DFT-r2SCAN gives a Zn atom (bonded to 4 O; 2.49 Å from the defect) at interstitial H (charge -1; as a hydroxyl; nearest metals Zn at 2.3 Å, Zn at 2.5 Å, Zn at 2.5 Å, Zn at 2.5 Å and In at 2.8 Å) in amorphous In-Zn mixed oxide with a molar In-to-Zn ratio of 1:5 (remark: such values missed their lab check; a learned potential made the glass; it may ionize in a larger cell; metals trap two of the electrons, and in HSE06 such forms are almost never as stable as charge +1; includes a lasting rearrangement of the glass; the sign means little, as η is near 1) a ⁶⁷Zn quadrupolar coupling constant C_Q of 26.9 MHz and a quadrupole asymmetry parameter η of 0.91.

DFT-r2SCAN gives a Zn atom (bonded to 4 O; 3.17 Å from the defect) at an O vacancy with one H 2.9 Å away (charge -1; as H on metal; the missing O was bonded to 4 Zn; the metals nearest to the vacant site are Zn at 1.5 Å, Zn at 1.6 Å, Zn at 1.8 Å, Zn at 2.3 Å and Zn at 3.2 Å) in amorphous In-Zn mixed oxide with a molar In-to-Zn ratio of 1:2 (remark: such values missed their lab check; a learned potential made the glass; it may ionize in a larger cell; metals trap two of the electrons, and in HSE06 such forms are almost never as stable as charge +1) a ⁶⁷Zn quadrupolar coupling constant C_Q of 15.5 MHz and a quadrupole asymmetry parameter η of 0.61.

LAK on r²SCAN geometries gives a Zn atom (bonded to 5 O; 2.35 Å from the defect) at interstitial H (charge -1; as a hydroxyl; nearest metals Zn at 2.2 Å, Zn at 2.4 Å, Zn at 2.4 Å, Zn at 2.4 Å and Zn at 2.7 Å) in amorphous Ga-Zn mixed oxide with a molar Ga-to-Zn ratio of 1:2 (remark: such values missed their lab check; a learned potential made the glass; metals trap two of the electrons, and in HSE06 such forms are almost never as stable as charge +1; includes a lasting rearrangement of the glass) a ⁶⁷Zn quadrupolar coupling constant C_Q of -17.2 MHz.

LAK on r²SCAN geometries predicts that a Zn atom (bonded to 5 O and 1 H; to 5 O without the defect; 1.71 Å from the defect) at interstitial H (charge -1; as H on metal; nearest metals Zn at 1.6 Å, Zn at 1.7 Å, Zn at 2.7 Å, Zn at 2.9 Å and Zn at 3.0 Å) in amorphous Ga-Zn mixed oxide with a molar Ga-to-Zn ratio of 1:5 (remark: such values missed their lab check; a learned potential made the glass; usually not the lowest form at this charge; includes a lasting rearrangement of the glass) has a ⁶⁷Zn quadrupolar coupling constant C_Q of -12.5 MHz.

HSE06 on r²SCAN geometries gives a Zn atom (bonded to 5 O; 3.91 Å from the defect) at an O vacancy with one H 4.1 Å away (charge -1; as H on metal; the missing O was bonded to 1 In and 3 Zn; the metals nearest to the vacant site are In at 1.4 Å, Zn at 1.8 Å, Zn at 2.1 Å, Zn at 2.7 Å and Zn at 3.3 Å) in amorphous In-Zn mixed oxide with a molar In-to-Zn ratio of 1:3 (remark: such values missed their lab check; a learned potential made the glass; it may ionize in a larger cell; metals trap two of the electrons, and in HSE06 such forms are almost never as stable as charge +1) a ⁶⁷Zn quadrupolar coupling constant C_Q of 20.4 MHz.

HSE06 on r²SCAN geometries gives a Zn atom (bonded to 4 O at 1.92 to 2.00 Å) in a-InGaZnO (In:Ga:Zn = 1:3:6) (pristine structure from quench run 8) (remark: such values missed their lab check; a learned potential made the glass) a ⁶⁷Zn quadrupolar coupling constant C_Q of 24.2 MHz.